Computed values

[r²SCAN] initially bare GaAs(110), then modified (added Cl: 5.9 per nm²), recoil ejection of GaCl from the surface, kick along the outward normal to the group GaCl as a whole, which has 2 Ga-As and 1 Ga-Cl bonds to the surface and whose Ga lies 1.95 Å below the highest atom, 1.35 nm² cell at 0 K: mean partial charge from Bader analysis on the chlorine attached to it before momentum transfer = -0.58 e